First-principles data

| formula | space group | case | method | remark | softest optical mode frequency at q = 0 (negative if unstable) [1/cm] |
|---|---|---|---|---|---|
| tetragonal Ta-Fe compound Ta₅Fe | P4/mmm | ε_biax = +2.4% in the (100) plane | PBEsol | - | 59.25 |
| trigonal Cu-Pd-In compound CuPd₂In₃ | P3̄m1 | - | HSE06 | - | 61.50 |
| cubic potassium tantalum fluoride KTaF₆ | Fm3̄m | - | r²SCAN | doubtful: two programs disagree under PBEsol | 14.80 |
| tetragonal zirconium platinum gallium antimonide Zr₂Pt₂GaSb | I4̄2d | - | PET-MAD-S 1.6 (machine-learned potential) | - | 91.95 |
| tetragonal hafnium selenide Hf₃Se₂ | I4/mmm | - | r2SCAN+D3(BJ) | - | 73.57 |
| Pt5Li | C2/m | - | r²SCAN | - | 69.49 |
| rhombohedral Hg₄Se₃Te | R3m | fixed Cd₄Se₃Te cell | PET-OMat-S (machine-learned potential) | - | 18.34 |
| trigonal copper zinc antimonide Cu₃Zn₂Sb | P3̄m1 | - | HSE06 | - | 52.30 |
| CdGaSbTe | R3m | +2.25% biaxial strain in the (0001) plane | SevenNet-0 (machine-learned potential) | - | 37.36 |
| rhombohedral Cu-Pb compound Cu₅Pb | R32 | - | r²SCAN | - | 29.59 |
| monoclinic In-Au-Bi compound InAu₂Bi | Pm | at p = 8 GPa | PBEsol | - | 32.93 |
| ilmenite-type ZnSiO₃ | R3̄ | under uniaxial strain of -0.75% in the [11̄00] direction | rigid-ion Morse (force field) | - | 154.5 |
| rhombohedral Ga₅P₂As₂Sb | R3m | at p = 1.5 GPa | PBEsol | - | 37.05 |
| rhombohedral cesium gold rhodium chloride CsAu₂RhCl₆ | R3̄ | at p = 6 GPa | r²SCAN | - | 20.18 |
| tetragonal RbCsMgBrCl₃ | I4mm | ε_biax = +1% in the (001) plane | PBEsol | - | 46.32 |
| tetragonal Ti-Al-Ag compound Ti₂AlAg | P4/mmm | - | r²SCAN | doubtful: a missing or small moment may come from starting with too little spin, or none | 158.3 |